[PET-OMat-S (machine-learned potential)] (001)-oriented scheelite-type lead(II) tungstate surface, 5.8 Å thick: γ_surf = 0.2 J/m^2
[revPBE+D3(BJ)] (110)-oriented CaSrPCl surface [No. 123], 9.1 Å thick (remark: doubtful: it includes the strain energy of another functional's geometry): γ_surf = 0.5 J/m^2
[PET-OMat-S (machine-learned potential)] BN [F-43m], (110) surface, 7.7 Å film: γ_surf = 2.8 J/m^2
[WC] NiSbSe [P213], (001) surface, 12.1 Å film (remark: doubtful: it includes the strain energy of another functional's geometry): γ_surf = 0.7 J/m^2
[vdW-DF2] (10-10)-oriented beta-diplatinum silicide surface, 11.2 Å thick (remark: doubtful: it includes the strain energy of another functional's geometry): γ_surf = 0.9 J/m^2
[AM05] Sr2NF [R-3m], (11-20) surface, 3.8 Å film (remark: doubtful: it includes the strain energy of another functional's geometry): γ_surf = 0.8 J/m^2
[revPBE] (010)-oriented ZnPd₂ surface [No. 62], 4.2 Å thick (remark: doubtful: it includes the strain energy of another functional's geometry): γ_surf = 1.1 J/m^2
[PET-OMat-S (machine-learned potential)] (11-20)-oriented zinc silicon nitride surface [No. 166], 4.2 Å thick: γ_surf = 2.2 J/m^2
[PET-MAD-S 1.6 (machine-learned potential)] RhF3 [R-3c], (11-20) surface, 9.8 Å film: γ_surf = 1.4 J/m^2
[DFT (PBE)] D019 Ti3In [P63/mmc], (0001) surface, 7.1 Å film (remark: doubtful: it includes the strain energy of another functional's geometry): γ_surf = 1.7 J/m^2
[DFT (LDA)] (11-20)-oriented NiVF surface [No. 160], 6.6 Å thick (remark: doubtful: it includes the strain energy of another functional's geometry): γ_surf = 1.6 J/m^2
[RPBE] (010)-oriented TaTi surface [No. 65], 6.9 Å thick (remark: doubtful: it includes the strain energy of another functional's geometry): γ_surf = 2.1 J/m^2
[MACE-MPA-0+D3(BJ) (machine-learned potential)] (0001)-oriented corundum-type gallia surface, 6.7 Å thick: γ_surf = 1.3 J/m^2
[DFT (PBEsol)] (010)-oriented Al₃CuNi₂ surface [No. 65], 18.4 Å thick: γ_surf = 1.7 J/m^2
[DFT (PBE)] (11-20)-oriented ordered CaSe₀.₅Te₀.₅ surface [No. 166], 8.7 Å thick: γ_surf = 0.6 J/m^2
[DFT (PBE)] (11-20)-oriented Si₂CGe surface [No. 156], 7.0 Å thick: γ_surf = 0.3 J/m^2